KClF6(11-20) [R-3], 3.7 Å thick layer by HSE06 hybrid DFT (remark: doubtful) → valence band maximum below the vacuum level 8.70 eV
Al2O3 (aluminum oxide) [P21/c], (010) facet, 6.0 Å thick layer by DFT (PBEsol) → valence band maximum below the vacuum level 7.55 eV
ZnSnPSb(010) [Cc], 4.2 Å thick layer by HSE06 hybrid DFT → valence band maximum below the vacuum level 5.36 eV
W2S3Te, Se substituting for S (site 2 of 3) in a sheet, 4.17% Se by r²SCAN+rVV10 (remark: doubtful) → valence band maximum below the vacuum level 6.03 eV